{"compound": "NiTiO3", "space_group": "R3c", "system": "(11-23) surface", "method": "r2SCAN+U", "surface formation energy [J m⁻²]": 1.66}